Computed values

We ran HSE06 on a nitrogen atom occupying an oxygen lattice site adjacent to a scandium atom occupying a hafnium lattice site in polar orthorhombic hafnium(IV) oxide (space group Pca2_1) (charge +1, spin 1/2, on the O site with 3 Hf at a mean 2.10 Å, about C1 symmetry, nucleus: Sc with 6 O at 1.99 to 2.27 Å and 1 N at 2.08 Å, part of the defect, 2.08 Å from the atom with the most spin) (remark: not checked against measurements; the electron may be partly the host's own) and found that its ⁴⁵Sc quadrupolar coupling constant CQ is 24.7 MHz and its asymmetry parameter η is 0.39.
We ran DD-PBE0 on HSE06 geometries on a fluorine atom occupying an oxygen lattice site adjacent to a scandium atom occupying a magnesium lattice site in magnesium monoxide (charge +1, spin 1/2, about C2v symmetry, nucleus: Sc with 5 O at 2.12 to 2.20 Å and 1 F at 2.26 Å, part of the defect and with the most spin) (remark: not checked against measurements; the sign means little, as η is near 1) and found that its ⁴⁵Sc quadrupolar coupling constant CQ is -13.5 MHz.
When F on C's site next to Sc on Si's site in 4H-SiC (space group P63mc) (4H polytype, charge -1, spin 1/2, on the hexagonal site of Si and the quasi-cubic site of C, about Cs symmetry, nucleus: Sc with 1 F at 2.02 Å and 3 C at 2.13 to 2.17 Å, part of the defect and with the most spin) is calculated with DD-PBE0 on HSE06 geometries (remark: not checked against measurements), the ⁴⁵Sc quadrupolar coupling constant CQ is 10.6 MHz.
We ran PBEsol on HSE06 geometries on a manganese atom occupying a gallium lattice site adjacent to a scandium atom occupying a gallium lattice site in gallium mononitride (charge +1, spin 3/2, about Cs symmetry, nucleus: Sc with 4 N at 2.04 to 2.12 Å, part of the defect, 3.16 Å from the atom with the most spin) (remark: not checked against measurements; the sign means little, as η is near 1) and found that its ⁴⁵Sc quadrupolar coupling constant CQ is 6.05 MHz.
When Ga on Zr's site next to Sc on Zr's site in monoclinic ZrO2 (space group P21/c) (charge -1, spin 1/2, about C1 symmetry, nucleus: Sc with 7 O at 2.06 to 2.29 Å, part of the defect, 2.29 Å from the atom with the most spin) is calculated with PBEsol on HSE06 geometries (remark: not checked against measurements; this charge is never the stable one; the sign means little, as η is near 1), the ⁴⁵Sc quadrupolar coupling constant CQ is -10.2 MHz.